{"formula": "ScMgGa4", "sg": "Immm", "xc": "r2SCAN", "avg. Bader vol. (Sc) [Å³]": 12.5, "avg. Bader vol. (Mg) [Å³]": 6.3, "avg. Bader vol. (Ga) [Å³]": 21.8}
{"formula": "BaCaNiF7", "sg": "P21/c", "xc": "r2SCAN+U", "average QTAIM charge of Ba [e]": 1.76, "average QTAIM charge of Ca [e]": 1.69, "average QTAIM charge of Ni [e]": 1.87, "average QTAIM charge of F [e]": -0.76}
{"formula": "AgF5InLi", "sg": "No. 15", "xc": "r2SCAN", "zz component of the In electric-field-gradient tensor in its principal axis system [×10²¹ V/m²]": 6.42, "asymmetry parameter of the electric field gradient at In": 0.47, "magnitude of the In quadrupole coupling constant [MHz]": 120, "highest NQR transition frequency for In [MHz]": 19.6}
{"formula": "Cu2Ga2LaSc", "sg": "No. 164", "xc": "r2SCAN", "average volume per atom [Å3/atom]": 19.3}
{"formula": "CoGa3Pt4Y2", "sg": "No. 115", "xc": "r2SCAN", "unscreened plasma frequency [eV]": 3.36, "rms electron group velocity at E_F [×10⁵ m/s]": 4.09, "bulk resistivity × electron mean free path [×10⁻¹⁶ Ω m²]": 19.1, "lowest Drude plasma frequency [eV]": 1.95, "largest principal plasma frequency [eV]": 3.87, "figure of merit ρλ along the optimal transport axis [×10⁻¹⁶ Ω m²]": 14.4}
{"formula": "CeN2NpSb", "sg": "No. 107", "xc": "r2SCAN", "average volume per atom [Å3/atom]": 20.0}
{"formula": "CaScRh", "sg": "P4/nmm", "xc": "r2SCAN", "average volume per atom [Å3/atom]": 23.6}
{"formula": "Al6Ga5", "sg": "No. 12", "xc": "r2SCAN", "shortest Ga–Al bond length [angstrom]": 2.70}
{"formula": "Fe2Ni7", "sg": "P-62m", "xc": "r2SCAN", "L*": 85, "CIE 1976 a* coordinate": 0.00, "yellowness (b*)": 1, "chroma C*": 1}
{"formula": "Cl2F5Mn2Rb3", "sg": "No. 139", "xc": "r2SCAN+U", "enthalpy of formation [eV/atom]": -2.74}
{"formula": "BaCuCmTe3", "sg": "No. 63", "xc": "r2SCAN+rVV10", "rigidity modulus [GPa]": 18.8, "elastic modulus (E) [GPa]": 48.9, "Poisson's coefficient ν": 0.30, "density ρ [g/cc]": 7.28, "bulk modulus [GPa]": 40.0, "universal anisotropic index": 2.5}
{"formula": "LaCo2Ga2", "sg": "I4/mmm", "xc": "r2SCAN", "real permittivity ε′ at 633 nm": -8.1, "ε_2 at 633 nm": 19}
{"formula": "GeLa2MgO6", "sg": "No. 148", "xc": "r2SCAN", "∂E_g/∂p [meV/GPa]": 1.8, "computed ∂E_g/∂(ln V) [eV]": -0.29, "computed V(∂E_g^dir/∂V) [eV]": 0.13, "bulk modulus [GPa]": 168}
{"formula": "Fe2IrZn", "sg": "No. 123", "xc": "r2SCAN", "average volume per atom [Å3/atom]": 13.0}
{"formula": "Ni3AsSe", "sg": "Pmc21", "xc": "r2SCAN", "real permittivity ε′ at 633 nm": -4.3, "ε_2 at 633 nm": 19}
{"formula": "HoO6Rb3Tm2", "sg": "No. 12", "xc": "r2SCAN", "electron effective mass along b [m_e]": 0.54, "electron effective mass m_e* along the a direction [m_e]": 0.54, "m_e* (⊥ ab) [m_e]": 0.65}
{"formula": "C18H18CuN8O16", "sg": "No. 2", "xc": "r2SCAN+rVV10", "shortest C–H bond length [angstrom]": 1.08, "shortest O–N bond length [angstrom]": 1.22, "shortest C–O bond length [angstrom]": 1.26, "shortest C–N bond length [angstrom]": 1.31, "shortest C–C distance [angstrom]": 1.37, "shortest Cu–O bond length [angstrom]": 1.93}
{"formula": "MoNi2Ru", "sg": "I-4m2", "xc": "r2SCAN", "11 component of the elastic stiffness tensor in Voigt notation [GPa]": 345, "12 component of the elastic stiffness tensor in Voigt notation [GPa]": 236, "13 component of the elastic stiffness tensor in Voigt notation [GPa]": 225, "33 component of the elastic stiffness tensor in Voigt notation [GPa]": 399, "44 component of the elastic stiffness tensor in Voigt notation [GPa]": 136, "66 component of the elastic stiffness tensor in Voigt notation [GPa]": 181}
{"formula": "Ba2Bi4In2Sr", "sg": "No. 12", "xc": "HSE06", "computed E_g^SOC [eV]": 0.00}
{"formula": "Zr2RhPt9", "sg": "P4/mmm", "xc": "r2SCAN", "computed energy band gap [eV]": 0.00}
{"formula": "Sc3Zn4Zr", "sg": "No. 123", "xc": "r2SCAN", "Sc-3d N(E_F) per eV per Sc atom": 1.14, "Zr-4d N(E_F) per eV per Zr atom": 1.13, "Zn-3d N(E_F) per eV per Zn atom": 0.018}
{"formula": "CuGa(SO4)2", "sg": "C2/m", "xc": "r2SCAN shifted to the HSE06 gap", "refractive index for 589 nm light polarised parallel to the b-axis": 1.66, "RI at 589 nm (vibration direction 23° from a)": 1.66, "refractive index (589 nm, 32° from c)": 1.68}
{"formula": "GaNi5Rh6", "sg": "No. 71", "xc": "r2SCAN", "unscreened plasma frequency [eV]": 4.79, "rms electron group velocity at E_F [×10⁵ m/s]": 3.32, "bulk resistivity × electron mean free path [×10⁻¹⁶ Ω m²]": 9.36, "lowest Drude plasma frequency [eV]": 4.55, "largest principal plasma frequency [eV]": 4.97, "figure of merit ρλ along the optimal transport axis [×10⁻¹⁶ Ω m²]": 8.72}
{"formula": "barium phosphide", "sg": "No. 206", "xc": "HSE06", "computed minimum direct band gap [eV]": 1.64, "computed E_g^SOC [eV]": 1.60}
{"formula": "Ca2MgMnSe4", "sg": "No. 10", "xc": "r2SCAN", "average QTAIM charge of Ca [e]": 1.49, "average QTAIM charge of Mg [e]": 1.69, "average QTAIM charge of Mn [e]": 1.22, "average QTAIM charge of Se [e]": -1.47}
{"formula": "Al2O3", "sg": "Pna21", "xc": "HSE06", "computed minimum direct band gap [eV]": 7.00, "computed E_g^SOC [eV]": 7.00, "expt.": "Al2O3 (phase not stated): band gap = 8.7 eV (approximate value); Al2O3 (α, R-3c): band gap = 8.8 eV (300 K)"}
{"formula": "Bi3K3Na2Sn", "sg": "No. 73", "xc": "r2SCAN+rVV10", "density of states effective mass for electrons [m_e]": 0.089, "conduction band effective density of states N_c at 300 K [cm^-3]": 6.7e+17, "energy difference between the first and second conduction bands [eV]": 0.46, "m_h* [m_e]": 0.68, "density-of-states mass m_d* for holes [m_e]": 2.3, "valence band effective density of states N_v at 300 K [cm^-3]": 8.7e+19}
{"formula": "Ni8SnZn2", "sg": "No. 12", "xc": "r2SCAN", "shortest Ni–Ni distance [angstrom]": 2.41, "shortest Ni–Zn bond length [angstrom]": 2.46, "shortest Ni–Sn bond length [angstrom]": 2.56}
{"formula": "BaGe2LaZn2", "sg": "No. 164", "xc": "r2SCAN", "L*": 72, "CIE 1976 a* coordinate": 6, "yellowness (b*)": 5, "chroma C*": 7}
{"formula": "BaCl8In2Th", "sg": "No. 47", "xc": "r2SCAN+rVV10", "computed minimum direct band gap [eV]": 2.75, "computed E_g^SOC [eV]": 2.52}
{"formula": "N2Pa2S", "sg": "No. 164", "xc": "r2SCAN", "shortest Pa–N bond length [angstrom]": 2.27, "shortest Pa–S bond length [angstrom]": 2.93}
{"formula": "GeLa2O2S3", "sg": "No. 62", "xc": "r2SCAN", "density of states effective mass for electrons [m_e]": 3.1, "conduction band effective density of states N_c at 300 K [cm^-3]": 1.4e+20, "energy difference between the first and second conduction bands [eV]": 0.00, "m_h* [m_e]": 1.2, "density-of-states mass m_d* for holes [m_e]": 1.7, "valence band effective density of states N_v at 300 K [cm^-3]": 5.3e+19}